Calculated properties

Crystal & Space group & System & Method & Result & observed \\
\hline
PtSiS & Pca2$_{1}$, no. 29 & - & DFT (PBEsol) & electron band mass 0.28 mₑ & - \\
Hf$_{2}$NbPd$_{15}$Si$_{3}$ & Cmmm, no. 65 & - & DFT (PBEsol) & mean atomic volume 15 Å³ per atom & - \\
InGa$_{5}$TeSe$_{5}$ & Cm, no. 8 & two-dimensional (2D) nanosheet, 1 monolayer & HSE06+D3 & ⟨d$_{NN}$⟩ 2.486 Å; thickness between the outermost atoms 5.140 Å; lattice constant a 3.857 Å; b-axis lattice constant 19.99 Å & - \\
LaCuHf$_{2}$N$_{4}$ & Cmcm, no. 63 & - & hybrid DFT (HSE06) & heat of formation -1.4 eV/atom & - \\
Sc2SiS & - & (11-20) film, about 7 Å thick ({110} on the underlying cubic axes), with Ga for the outermost Sc & DFT (PBEsol) & work function φ 4.5 eV & - \\
FePt$_{3}$ & I4/mmm, no. 139 & (100)-oriented surface, 3.9 Å slab & DFT (PBEsol) & D(E) averaged from about 0.2 eV below to about 0.2 eV above E$_{F}$ 1.196 states/eV per atom; electron spin polarization in an energy window around E$_{F}$ -39.17 %; largest local magnetic moment (spin contribution) 3.261 Bohr magnetons & - \\
FeIr$_{2}$Pt & I$\bar{4}$m2, no. 119 & (100)-oriented surface, 7.6 Å slab & BLYP & D(E) averaged from about 0.2 eV below to about 0.2 eV above E$_{F}$ 1.125 states/eV per atom; electron spin polarization in an energy window around E$_{F}$ -15.56 %; largest local magnetic moment (spin contribution) 3.117 Bohr magnetons & - \\
RuI3 & P-31m & sheet, 2 layers & r2SCAN+D3(BJ) & work function φ 5.4 eV & - \\
InGa$_{3}$Se$_{4}$ & - & neutral vacant Se site (Va$_{Se}$) (site 2 of 4) in a sheet, 32 atoms per supercell & DFT (r2SCAN) & thickness between the outermost atoms 5.265 Å; average displacement of first-nearest-neighbor atoms away from the defect site -0.250 Å; largest host-atom relaxation distance 0.335 Å & - \\
Si$_{4}$C$_{3}$Ge & Pmc2$_{1}$, no. 26 & (110)-oriented surface, 8.6 Å slab & DFT-LDA & calculated bandgap energy 1.1 eV & - \\
strontium dialuminate & C2/c, no. 15 & vanadium replacing Sr, 1 out of 4 & hybrid DFT (HSE06) & calculated largest energy gap near the Fermi level 3.700 eV; calculated E$_{gap}$ (HOMO-LUMO) 3.700 eV; net spin magnetisation per cell 3 Bohr magnetons; largest local magnetic moment (spin contribution) 2.538 Bohr magnetons & SrAl4O7 (C2/c): optical gap = 5.11 eV (powder, doped with 15% Dy3+, combustion synthesis, UV absorption) \\
Nb$_{3}$B$_{4}$ & C2/m, no. 12 & Ti replacing Nb (Ti$_{Nb}$) (7-fold site), 1 out of 15 & DFT (r2SCAN) & substitutional energy -0.6 eV & - \\